Computed values

[r²SCAN + SOC + Boltzmann transport with a constant relaxation time] Ir5Sn7 (space group I4mm), after r2SCAN structural relaxation (remark: the same calculation in r2SCAN missed its lab check on Hall coefficients for a constant mean free path): ordinary weak-field Hall coefficient at 295 K (negative if electron-like) (field along a) = 11.3 ×10⁻¹⁰ m³/C, ordinary weak-field Hall coefficient at 295 K (negative if electron-like) (field along c) = 10.4 ×10⁻¹⁰ m³/C, ordinary weak-field Hall coefficient at 295 K (negative if electron-like) (averaged over directions) = 11.0 ×10⁻¹⁰ m³/C
[LAK + Boltzmann transport with a constant relaxation time] Y3AlC3 (space group Pmma), r2SCAN structure, axes b < a < c (remark: the same calculation in r2SCAN missed its lab check on Hall coefficients for a constant mean free path; without dispersion, so weakly bound layers or chains may lie too far apart; the mean Hall coefficient's sign depends on the scattering that is assumed; so anisotropic that a polycrystal's value can lie far from the mean): ordinary weak-field Hall coefficient at 295 K (negative if electron-like) (field along a) = 0.785 ×10⁻¹⁰ m³/C, ordinary weak-field Hall coefficient at 295 K (negative if electron-like) (field along b) = -4.39 ×10⁻¹⁰ m³/C, ordinary weak-field Hall coefficient at 295 K (negative if electron-like) (field along c) = -0.028 ×10⁻¹⁰ m³/C, ordinary weak-field Hall coefficient at 295 K (negative if electron-like) (averaged over directions) = -1.21 ×10⁻¹⁰ m³/C
[r²SCAN + Boltzmann transport with a constant relaxation time] KCu4S3 (space group P4/mmm), after r2SCAN structural relaxation (remark: this method missed its lab check on Hall coefficients for a constant mean free path; so anisotropic that a polycrystal's value can lie far from the mean): ordinary weak-field Hall coefficient at 295 K (negative if electron-like) (field along a) = 9.98 ×10⁻¹⁰ m³/C, ordinary weak-field Hall coefficient at 295 K (negative if electron-like) (field along c) = 3.04 ×10⁻¹⁰ m³/C, ordinary weak-field Hall coefficient at 295 K (negative if electron-like) (averaged over directions) = 7.67 ×10⁻¹⁰ m³/C
[r²SCAN + SOC + Boltzmann transport with a constant relaxation time] NaAuGe (space group Imm2), r2SCAN structure, axes a < b < c (remark: the same calculation in r2SCAN missed its lab check on Hall coefficients for a constant mean free path; so anisotropic that a polycrystal's value can lie far from the mean): ordinary weak-field Hall coefficient at 295 K (negative if electron-like) (field along a) = 3.99 ×10⁻¹⁰ m³/C, ordinary weak-field Hall coefficient at 295 K (negative if electron-like) (field along b) = 1.87 ×10⁻¹⁰ m³/C, ordinary weak-field Hall coefficient at 295 K (negative if electron-like) (field along c) = 3.73 ×10⁻¹⁰ m³/C, ordinary weak-field Hall coefficient at 295 K (negative if electron-like) (averaged over directions) = 3.20 ×10⁻¹⁰ m³/C
[r²SCAN + Boltzmann transport with a constant mean free path] Pd5GaAs (space group P4/mmm), after r2SCAN structural relaxation (remark: this method missed its lab check; the bands' parts of the mean Hall coefficient nearly cancel, so unequal scattering could change even its sign): ordinary weak-field Hall coefficient at 295 K (negative if electron-like) (field along a) = 2.25 ×10⁻¹⁰ m³/C, ordinary weak-field Hall coefficient at 295 K (negative if electron-like) (field along c) = 0.821 ×10⁻¹⁰ m³/C, ordinary weak-field Hall coefficient at 295 K (negative if electron-like) (averaged over directions) = 1.77 ×10⁻¹⁰ m³/C
[PBEsol + Boltzmann transport with a constant relaxation time] α-molybdenum monoboride, after r2SCAN structural relaxation (remark: the same calculation in r2SCAN missed its lab check on Hall coefficients for a constant mean free path): ordinary weak-field Hall coefficient at 295 K (negative if electron-like) (field along a) = -1.23 ×10⁻¹⁰ m³/C, ordinary weak-field Hall coefficient at 295 K (negative if electron-like) (field along c) = -0.373 ×10⁻¹⁰ m³/C, ordinary weak-field Hall coefficient at 295 K (negative if electron-like) (averaged over directions) = -0.945 ×10⁻¹⁰ m³/C
[PBEsol + Boltzmann transport with a constant relaxation time] TlSr2CaCu2O7 (space group P4/mmm), r2SCAN structure (remark: the same calculation in r2SCAN missed its lab check on Hall coefficients for a constant mean free path; a component's sign depends on the scattering that is assumed; so anisotropic that a polycrystal's value can lie far from the mean): ordinary weak-field Hall coefficient at 295 K (negative if electron-like) (field along a) = -17.1 ×10⁻¹⁰ m³/C, ordinary weak-field Hall coefficient at 295 K (negative if electron-like) (field along c) = 2.93 ×10⁻¹⁰ m³/C, ordinary weak-field Hall coefficient at 295 K (negative if electron-like) (averaged over directions) = -10.4 ×10⁻¹⁰ m³/C
[r²SCAN + Boltzmann transport with a constant mean free path] BaNi2P4 (space group I4/mmm), after r2SCAN structural relaxation (remark: this method missed its lab check): ordinary weak-field Hall coefficient at 295 K (negative if electron-like) (field along a) = 4.66 ×10⁻¹⁰ m³/C, ordinary weak-field Hall coefficient at 295 K (negative if electron-like) (field along c) = 4.68 ×10⁻¹⁰ m³/C, ordinary weak-field Hall coefficient at 295 K (negative if electron-like) (averaged over directions) = 4.67 ×10⁻¹⁰ m³/C